| formula | system | method | remark | result |
|---|---|---|---|---|
| Ru(OH)F4* fragmentation step giving RuF4* + OH* on an Ru(0001) slab | - | rev-vdW-DF2 | this method puts whole depositions too far uphill | ΔE_rxn (species adsorbed separately) -0.18 eV |
| the reaction H2O* + I* → HI* + OH* on Si-terminated CoSi2(111) | - | RPBE//rev-vdW-DF2 | not checked against measurements | ΔE_rxn (species adsorbed separately) 0.63 eV |
| the reaction SiBr2* → SiBr* + Br* on Si-terminated C54-TiSi2(111) | - | RPBE//rev-vdW-DF2 | not checked against measurements | ΔE_rxn (species adsorbed separately) 0.07 eV |
| *SiI2N(CH3)2 → *SiIN(CH3)2 + *I on t-MoSi2(112) (tetragonal phase, Si-terminated) | - | rev-vdW-DF2 | not checked against measurements | ΔE_rxn (species adsorbed separately) -0.26 eV |
| the reaction CH* → C* + H* on Rh(111) | - | optB88-vdW//rev-vdW-DF2 | not checked against measurements | ΔE_rxn (species adsorbed separately) 0.35 eV |
| CH* -> C* + H* on Si-terminated TaSi2(10-12) | - | RPBE//rev-vdW-DF2 | not checked against measurements; the surface itself rearranges | ΔE_rxn (species adsorbed separately) 0.93 eV |
| MoOI3* → MoI3* + O* on the Si-terminated Mo3Si(110) surface | - | rev-vdW-DF2 | this method puts whole depositions too far uphill | ΔE_rxn (species adsorbed separately) -0.14 eV |
| reaction Al(MeCp)(CH3)2* → Al(CH3)2* + (MeCp)* on Al/Sc-terminated Al3Sc(111) | - | r2SCAN+rVV10//rev-vdW-DF2 | this method puts whole depositions too far uphill | ΔE_rxn (species adsorbed separately) -0.93 eV |
| reaction star-C4* → CCC* + C* on Si-terminated tetragonal WSi2(112) | star-C4: three bare carbon atoms around a fourth | rev-vdW-DF2 | not checked against measurements; the surface itself rearranges | ΔE_rxn (species adsorbed separately) -0.37 eV |
| reaction Mo(C6H6)* → Mo* + C6H6* on Mo(110) precovered with 4.5 CN per nm² | slab area 1.12 × 10⁻¹⁴ cm² per cell | RPBE//rev-vdW-DF2 | this method puts whole depositions too far uphill; the layer rearranges into a higher form than its reference, and a lower one may exist | ΔE_rxn (species adsorbed separately) 1.15 eV |
| clean (100)-oriented TiN surface | reaction Ru(EtCp)2 → C14H17Ru* + H* (by C-H scission, on the surface's metal atoms; Ru(EtCp)2 = bis(ethylcyclopentadienyl)ruthenium) at a full inhibitor layer of 1,3-dimethylimidazol-2-ylidene (bound by IMe → C5H7N2* + ½ H2; 3.4 per nm²), less one molecule per cell,, 1.78 nm² of surface per supercell | r2SCAN+rVV10 | not checked against measurements; other bonds change too | reaction energy to the adsorbed products, relative to the separated reactants 0.14 eV |
| dissociation of adsorbed CH2N into adsorbed HCN and H on the Al/Ir-terminated IrAl(110) surface | - | optB88-vdW//rev-vdW-DF2 | not checked against measurements | ΔE_rxn (species adsorbed separately) 0.41 eV |
| CH2NCC* dissociation into CH2* and CCN* on the Ni/Si-terminated NiSi(111) surface | - | optB88-vdW//rev-vdW-DF2 | not checked against measurements | ΔE_rxn (species adsorbed separately) -0.83 eV |
| amorphous SiO2 with 4.1 OH per nm² | reaction O-H* + hexyne → O-(hexyne·H)* (hexyne = 3-hexyne), 1.45 nm² cell | HSE06-D3(BJ)//r2SCAN+rVV10 | not checked against measurements; one patch of a glass that a learned potential made; the slab has a lower form | reaction energy with the products still adsorbed and the surface annealed, referenced to the separated reactants -1.60 eV |
| cyclo[CH2CH2CH2CHCHCH]* → chd* + H* on W(110) | chd: 1,3-cyclohexadiene | rev-vdW-DF2 | not checked against measurements | ΔE_rxn (species adsorbed separately) -0.52 eV |
| Si(111) terminated with one H per outermost Si atom | etch step (*Si)SiCl3 → *SiCl + SiCl2(g) (SiCl2 leaving), periodic surface cell, 1.15 nm² in area | ωB97M-V//r2SCAN+rVV10 with a CCSD(T) cluster correction | not checked against measurements | reaction energy with the adsorbed products as the final state 1.66 eV |